DFT results

* vanadium oxide (V₁₂O₁₉) (space group P1̄): r2SCAN meta-GGA density ρ 4.86 g cm⁻³, decomposition energy (negative if stable) 73 meV/atom, atomization energy per atom 6.14 eV per atom, density of states at the Fermi level 0.13 per eV per atom
* KNbO₆Te (space group P312): r2SCAN meta-GGA density ρ 4.13 g cm⁻³, decomposition energy (negative if stable) 58 meV/atom, atomization energy per atom 4.93 eV per atom
* intermetallic Mg₇Pt₈Tl (space group P4/mmm): r2SCAN meta-GGA density ρ 12.70 g cm⁻³, atomization energy per atom 4.51 eV per atom, density of states at the Fermi level 0.201 per eV per atom
* nickel titanium oxide (Ni₂TiO₄) (space group Fd3̄m): r²SCAN+U density ρ 5.23 g cm⁻³
* C₂O₂Zr₃ (space group R3̄m): r2SCAN meta-GGA density ρ 6.32 g cm⁻³, decomposition energy (negative if stable) 123 meV/atom, atomization energy per atom 7.47 eV per atom, density of states at the Fermi level 0.05 per eV per atom
* W5MnC6 (space group P-62m): r2SCAN meta-GGA density ρ 14.38 g cm⁻³, decomposition energy (negative if stable) 116 meV/atom, atomization energy per atom 7.44 eV per atom, density of states at the Fermi level 0.18 per eV per atom
* AgBiS2 (space group P4/mmm): r²SCAN+rVV10 density ρ 7.22 g cm⁻³, decomposition energy (negative if stable) 102 meV/atom, atomization energy per atom 3.20 eV per atom, density of states at the Fermi level 0.19 per eV per atom [lab value: AgBiS2 (matildite, P-3m1): density = 6.99 g/cm³ (calculated from cell, X-ray)]
* calcium scandium oxide (Ca₂ScO₃) (space group Immm): r2SCAN meta-GGA density ρ 3.79 g cm⁻³, decomposition energy (negative if stable) 92 meV/atom, atomization energy per atom 5.92 eV per atom, density of states at the Fermi level 0.28 per eV per atom
* B₁₂BeN₂ (space group R3̄m): r²SCAN+rVV10 density ρ 2.57 g cm⁻³, decomposition energy (negative if stable) -74 meV/atom, atomization energy per atom 6.44 eV per atom
* monoclinic ZrO2 (space group P21/c): r2SCAN meta-GGA density ρ 5.78 g cm⁻³, atomization energy per atom 7.53 eV per atom [lab value: density = 5.68 g/cm³ (α), cohesive energy = 7.562 eV per atom (monoclinic, 0 K)]
* Bi₃Mn₂S₇SbSe (space group Cm): r²SCAN+rVV10 density ρ 5.82 g cm⁻³, decomposition energy (negative if stable) 7 meV/atom, atomization energy per atom 3.58 eV per atom
* ordered Sn₀.₀₂₅Ge₀.₆₂₅Si₀.₃₅ (space group P4̄): r2SCAN meta-GGA density ρ 4.38 g cm⁻³, decomposition energy (negative if stable) 18 meV/atom, atomization energy per atom 4.12 eV per atom
* platinum gold antimonide (Pt₇AuSb₁₆) (space group R3̄): r²SCAN+rVV10 density ρ 10.58 g cm⁻³, decomposition energy (negative if stable) 5 meV/atom, atomization energy per atom 4.27 eV per atom, density of states at the Fermi level 0.19 per eV per atom
* B₂Cd₃O₆ (space group P1̄): r2SCAN meta-GGA density ρ 5.61 g cm⁻³, decomposition energy (negative if stable) -6 meV/atom, atomization energy per atom 4.88 eV per atom
* B₁₇Si₃Ti₁₀ (space group Imma): r2SCAN meta-GGA density ρ 4.44 g cm⁻³, decomposition energy (negative if stable) 55 meV/atom, atomization energy per atom 6.51 eV per atom, density of states at the Fermi level 0.14 per eV per atom
* manganese silver antimonide (MnAg₅Sb₂) (space group Pmm2): r2SCAN meta-GGA density ρ 8.95 g cm⁻³, decomposition energy (negative if stable) 113 meV/atom, atomization energy per atom 2.78 eV per atom, density of states at the Fermi level 0.26 per eV per atom
* iron molybdenum oxide (FeMoO₄) (space group P1̄): r²SCAN+U+rVV10 density ρ 4.42 g cm⁻³ [lab value: FeMoO4 (β (MnMoO4 type, monoclinic), C2/m): density = 4.368 g/cm³ (X-ray density)]
* Hf₂O₃S (space group Pcca): r2SCAN meta-GGA density ρ 9.92 g cm⁻³, atomization energy per atom 7.27 eV per atom
* ordered Sr₀.₇₅Ca₀.₂₅O (space group Pm3̄m): r²SCAN+rVV10 density ρ 4.69 g cm⁻³, decomposition energy (negative if stable) 38 meV/atom, atomization energy per atom 5.48 eV per atom
* Ge₆HgIn₁₄S₂₈ (space group P1̄): r²SCANh density ρ 4.55 g cm⁻³
* LiBaLaWO6 (space group R3): r2SCAN meta-GGA density ρ 7.19 g cm⁻³, decomposition energy (negative if stable) 26 meV/atom, atomization energy per atom 6.23 eV per atom
* tantalum tungsten nitride (Ta₂WN₃) (space group P6̄2m): r2SCAN meta-GGA density ρ 14.52 g cm⁻³, decomposition energy (negative if stable) 77 meV/atom, atomization energy per atom 7.35 eV per atom, density of states at the Fermi level 0.46 per eV per atom
* calcium gadolinium lutetium oxide (CaGdLuO₄) (space group Pnma): r2SCAN meta-GGA density ρ 7.67 g cm⁻³, decomposition energy (negative if stable) 40 meV/atom, atomization energy per atom 6.70 eV per atom
* SrSc3HfInCON (space group Cmcm): r2SCAN meta-GGA density ρ 5.84 g cm⁻³, atomization energy per atom 5.76 eV per atom, density of states at the Fermi level 0.38 per eV per atom